1. ScBr3, Te substituting for Br in a sheet, 1 in 24: sX-LDA EA 5.56 eV
2. Au5AgSb in P4/mmm, neutral Ag vacancy, 28-atom cell, from the pure elements: r²SCAN+SOC (remark: doubtful: it includes the strain energy of another functional's geometry) formation energy E<sub>f</sub> 0.65 eV
3. CaBe2Ge2-type ThCo<sub>2</sub>P<sub>2</sub>: LDA net magnetization 0.11 Bohr magnetons per atom
4. SrRuRhP2 in I-4m2, (100) surface, 5.9 Å film: HSE06 calculated band gap 0.00 eV
5. ScFe<sub>6</sub>Ge<sub>4</sub>(0001) slab in R-3m, 6.5 Å film: r²SCAN (remark: not the ground state) calculated band gap 0.00 eV
6. alpha-UH2O4, Np replacing U, 1/8 substitution: PBEsol+U+D3(BJ)-ATM net spin magnetic moment per cell 1 μB, maximum local spin moment 0.801 μB
7. Pt<sub>2</sub>B in P6<sub>3</sub>/mmc, substitutional ruthenium on the platinum site, 1 in 16: r²SCAN energy of substitution 0.38 eV
8. Al<sub>6</sub>P<sub>3</sub>As<sub>2</sub>Sb in Cm, substitutional beryllium on the aluminum site (site 4 of 6), 1 in 36: HSE06 calculated widest gap in the density of states around E<sub>F</sub> 1.300 eV, calculated HOMO-LUMO energy gap ΔE<sub>HL</sub> 0.000 eV
9. tavorite-type HFeSO<sub>5</sub>, neutral sulfur vacancy, 32-atom cell: r²SCAN (remark: not the ground state) mean outward displacement of first-shell atoms from the defect site -0.786 angstrom, largest atomic shift in the host crystal 1.768 angstrom
10. TiPd<sub>9</sub>Al<sub>2</sub> in P4/mmm, neutral titanium vacancy, 48-atom cell: r²SCAN DOS near E<sub>F</sub> (about ±0.4 eV) 0.588 states/eV per atom
11. Pd6S in P-31c: PBEsol DOS near E<sub>F</sub> (about ±0.4 eV) 0.646 states/eV per atom
12. MgPdGa in Pnma: PBEsol K<sub>0</sub> 88 GPa
13. Sc<sub>3</sub>Au<sub>2</sub>Zn<sub>4</sub> in C2/m: r²SCAN+SOC V/N 17.5 Å³ per atom
14. CaZn2 in P63/mmc, neutral Zn vacancy (12-fold site), 36-atom cell, Zn-rich: r²SCAN formation energy E<sub>f</sub> 1.12 eV
15. Ti<sub>2</sub>Al<sub>3</sub>(100) slab in I4/mmm, 7.0 Å film: PBEsol surface energy γ 1.68 J/m2
16. Al6AsSb5 in Cm, neutral Sb vacancy (site 3 of 5), 48-atom cell: OFR2 calculated widest gap in the density of states around E<sub>F</sub> 0.295 eV, calculated HOMO-LUMO energy gap ΔE<sub>HL</sub> 0.000 eV
17. BaLaNiRuO<sub>6</sub>(100) slab in I-4, 5.5 Å film: r²SCAN (remark: doubtful: the run may have ended in a false, metastable or unconverged electronic or spin state) net magnetization 0.30 Bohr magnetons per atom
18. AuAsO<sub>3</sub> in C2/m: SevenNet-l3i5 (machine-learned potential) (remark: without LO-TO splitting) maximum zone-center phonon frequency (no LO-TO splitting) 667 cm-1
19. BaAgBi in P-6m2, neutral bismuth vacancy, 24-atom cell: HSE06 DOS near E<sub>F</sub> (about ±0.4 eV) 0.220 states/eV per atom
20. Cu<sub>2</sub>Al<sub>2</sub>SSe<sub>3</sub> in C2, substitutional tellurium on the selenium site (site 2 of 2), 1 in 18: r²SCAN a 12.23 angstrom, cell length b 5.539 angstrom, c-axis length 5.534 angstrom, mean distance between the dopant and its 4 nearest neighbours 2.559 angstrom, per-atom volume change ΔV/V<sub>0</sub> 1.071 %
21. Ti<sub>3</sub>NbGe<sub>5</sub>Si<sub>3</sub> in P2, neutral silicon vacancy (next to 5 Ge, 1 Nb, 4 Si and 4 Ti), 36-atom cell: r²SCAN DOS near E<sub>F</sub> (about ±0.4 eV) 0.389 states/eV per atom
22. Sc<sub>6</sub>RuGe<sub>2</sub> in P-62m: N12 DOS near E<sub>F</sub> (about ±0.2 eV) 0.866 states/eV per atom
23. NiAsO<sub>4</sub> in I4<sub>1</sub>md: r²SCAN V/N 9.2 Å³ per atom
24. AgPb<sub>2</sub>ClBr<sub>4</sub>(100) slab in C2/m, 17.8 Å film: HSE06 calculated smallest direct gap 3.141 eV